{"compound": "Li2HgAl2S5", "space_group": "C2", "system": "(10-1) surface", "method": "r2SCAN", "γ_surf [J/m2]": 0.58}
{"compound": "(001) tetragonal intermetallic HfPt₅Zn₂ surface", "space_group": "I4/mmm", "system": "sites: 2", "method": "the study of adsorption in the RPA (on RPBE's orbitals and structures)", "RPA energy of atop CO relative to its most stable non-atop site [eV]": 0.75}
{"compound": "triclinic Al2 Ga2 Mg1 Se6 Te2 Zn1", "space_group": "P1", "method": "HSE06", "computed minimum vertical gap between the valence and conduction bands [eV]": 2.68, "computed SOC-corrected band gap [eV]": 2.56}
{"compound": "tetragonal intermetallic Sc₂ZrWOs₄", "space_group": "P4/mmm", "method": "r2SCAN", "mass density [g/cm3]": 14.37, "decomposition energy (negative if stable) [meV atom⁻¹]": 2, "E_coh [eV/atom]": 7.22, "electronic density of states at the Fermi level N(EF) [per eV per atom]": 0.15}
{"compound": "tetragonal sodium tin fluoride NaSn₂F₅", "space_group": "P4₂/nbc", "method": "r2SCAN", "computed minimum vertical gap between the valence and conduction bands [eV]": 3.85}
{"compound": "rhombohedral intermetallic Zr₃Ir₄", "space_group": "R3̄", "method": "r2SCAN", "mass density [g/cm3]": 14.25, "decomposition energy (negative if stable) [meV atom⁻¹]": 75, "E_coh [eV/atom]": 7.36, "electronic density of states at the Fermi level N(EF) [per eV per atom]": 0.65}
{"compound": "orthorhombic tantalum gallium silicide Ta₃Ga₂Si₄", "space_group": "Fddd", "method": "r2SCAN", "V/N [Å3/atom]": 15.0}
{"compound": "(001) orthorhombic intermetallic Sr₂IrGa surface", "space_group": "Amm2", "method": "r2SCAN", "γ_surf [J/m2]": 0.40}
{"compound": "GaAlSb2", "space_group": "Pmm2", "system": "interstitial H", "method": "the study of a defect (r²SCAN, against HSE06's band edges)", "defect formation energy (DFE) with EF at the center of the band gap, under defect-favoring growth conditions [eV]": 1.69}
{"compound": "(401̄) monoclinic titanium vanadium phosphide TiVP₄ surface", "space_group": "Cm", "method": "r2SCAN", "γ_surf [J/m2]": 1.31}
{"compound": "monoclinic scandium molybdenum nitride Sc₃MoN₄", "space_group": "P2/c", "method": "r²SCAN+rVV10", "mass density [g/cm3]": 5.50, "decomposition energy (negative if stable) [meV atom⁻¹]": -10, "E_coh [eV/atom]": 6.58}
{"compound": "monoclinic intermetallic Ba₂LaYPd₄", "space_group": "P2/c", "method": "r2SCAN", "total magnetic moment per atom [μ_B/atom]": 0.00}